DFT results

Crystal, Functional, Remark, Result
amorphous Si0.7P0.3O2.15, r2SCAN, a learned potential made the glass, total dielectric constant (electronic + ionic) 4.37
amorphous In0.45Zn0.32Ge0.23O1.46, r2SCAN with HSE06's shift, a learned potential made the glass, refractive index at 633 nm 2.001
amorphous Ti0.7Ta0.17Zr0.13, r2SCAN, a learned potential made the glass, gravimetric density 6.903 g/cm^3; ⟨CN⟩ 12.1; average nearest-neighbor bond length 2.947 Å; energy of formation from the elements 0.146 eV per atom
amorphous As27Ge18Si11Se22.4Te21.6, a learned potential, -, specific mass 4.486 g/cm^3; number density 33.10 atoms/nm³; ⟨r⟩ 2.876
amorphous InGaZnOx (In:Ga:Zn = 46:27:27), r2SCAN with HSE06's shift, a learned potential made the glass, refractive index at 633 nm 2.058
"amorphous SiC (atomic ratio Si:C = 40:60, mass density 2.815 g cm⁻³)", r2SCAN+rVV10, a learned potential made the glass, Young's modulus (Y) 295 GPa; average nearest-neighbor bond length 1.855 Å; energy of formation from the elements 0.344 eV per atom; hydrostatic pressure -7.2 GPa
"amorphous silicon-carbon-nitrogen-hydrogen (35 at.% Si, 11 at.% C, 33 at.% N and 21 at.% H, mass density 2.658 g cm⁻³)", r2SCAN with HSE06's shift, a learned potential made the glass; this method failed a lab check: refractive index, refractive index at 633 nm 2.167
amorphous Te0.58Ge0.32Si0.1, r2SCAN with HSE06's shift, "a learned potential made the glass; this method failed a lab check: Tauc gap, between like materials", calculated Tauc gap 0.583 eV
amorphous Ta0.74Si0.26O2.37, r2SCAN, a learned potential made the glass, total dielectric constant (electronic + ionic) 11.8
amorphous Ti0.56Ta0.34Zr0.1O2.17, r2SCAN+rVV10, a learned potential made the glass, gravimetric density 5.644 g/cm^3; Young's modulus (Y) 109 GPa; mean number of nearest neighbours around a cation 5.72; average nearest-neighbor bond length 1.966 Å; energy of formation from the elements -3.22 eV per atom
amorphous Zr0.47Ni0.28P0.25, r2SCAN, a learned potential made the glass, gravimetric density 6.645 g/cm^3; ⟨CN⟩ 11.4; average nearest-neighbor bond length 2.853 Å; energy of formation from the elements -0.831 eV per atom
amorphous Sb58Ge5S37, r2SCAN with HSE06's shift, a learned potential made the glass, refractive index at 1550 nm 4.308
amorphous Te0.545As0.24Ge0.115Sb0.1, a learned potential, -, specific mass 5.431 g/cm^3; number density 30.27 atoms/nm³; ⟨r⟩ 2.761
amorphous Y67Lu23Si10 oxide, r2SCAN, a learned potential made the glass, total dielectric constant (electronic + ionic) 17.5
amorphous Zr0.42Ti0.3Hf0.28O2, r2SCAN+rVV10, a learned potential made the glass, gravimetric density 6.145 g/cm^3; Young's modulus (Y) 132 GPa; mean number of nearest neighbours around a cation 6.25; average nearest-neighbor bond length 2.073 Å; energy of formation from the elements -3.56 eV per atom
amorphous Si0.8B0.15Ge0.05O1.93, r2SCAN+rVV10, a learned potential made the glass, gravimetric density 2.252 g/cm^3; Young's modulus (Y) 55.9 GPa; mean number of nearest neighbours around a cation 3.85; average nearest-neighbor bond length 1.597 Å; energy of formation from the elements -2.84 eV per atom